Simulation summary

Formula & Case & Theory & Average outward displacement of the defect's nearest neighbors [Å] & Maximum host-atom displacement Δr$_{max}$ [Å] \\
\hline
ζ′-Au$_5$Sn & neutral antisite Sn on the Au sublattice (next to 9 Au and 3 Sn), 24 atoms/cell & DFT-PBE & 0.041 & 0.171 \\